Formula	Method	Remark	Gibbs free energy change on adsorption (harmonic) at 200 °C and 10 Pa [eV]	Gibbs free energy change on adsorption (harmonic) at 300 °C and 10 Pa [eV]	Gibbs free energy change on adsorption (harmonic) at 400 °C and 10 Pa [eV]
IrCl(CO)3* on Ir(111)	rev-vdW-DF2	this method missed its lab check on binding energies	-1.90	-1.61	-1.32
AlH(CH3)Cl adsorbed on Al/Ni-terminated NiAl(110)	RPBE//rev-vdW-DF2	the same calculation in rev-vdW-DF2 missed its lab check on binding energies	0.13	0.39	0.65
AlBr2Cl on the Al/Sc-terminated (111) surface of Al3Sc	rev-vdW-DF2	this method missed its lab check on binding energies	-0.73	-0.48	-0.23
CH4* on Ru(0001)	r2SCAN+rVV10//rev-vdW-DF2	the same calculation in rev-vdW-DF2 missed its lab check on binding energies	0.61	0.76	0.91
Si-terminated hexagonal MoSi2(10-11) with adsorbed CH3	optB88-vdW//rev-vdW-DF2	the same calculation in rev-vdW-DF2 missed its lab check on binding energies	-1.19	-0.95	-0.72
AlFI2 adsorbed on Al-terminated Al3Ta(110)	RPBE//rev-vdW-DF2	the same calculation in rev-vdW-DF2 missed its lab check on binding energies	-0.34	-0.06	0.21
adsorbed AlH(CH3)F on Al-terminated RuAl(100)	r2SCAN+rVV10//rev-vdW-DF2	the same calculation in rev-vdW-DF2 missed its lab check on binding energies	-1.22	-0.94	-0.66
adsorbed SiCl2F2 on Si-terminated TaSi2(10-12)	r2SCAN+rVV10//rev-vdW-DF2	the same calculation in rev-vdW-DF2 missed its lab check on binding energies	0.85	1.09	1.32
adsorbed MoOCl2 on Si-terminated Mo3Si(110)	rev-vdW-DF2	this method missed its lab check on binding energies; some starts fell apart, so it may be short-lived	-2.37	-2.06	-1.77
HCl adsorbed at the Si-terminated (011) face of MnP-structured RhSi, with axes b < a < c	rev-vdW-DF2	this method missed its lab check on binding energies	0.63	0.82	1.02
MoO2Cl adsorbed on Si-terminated Mo5Si3(110)	r2SCAN+rVV10//rev-vdW-DF2	the same calculation in rev-vdW-DF2 missed its lab check on binding energies	-2.82	-2.51	-2.20
I/γ-TiAl(110) (Al termination)	rev-vdW-DF2	this method missed its lab check on binding energies	-1.61	-1.41	-1.21